Within HISS, Ca2BN2F [Pnma] is found to have a calculated E_gap of 4.75 eV.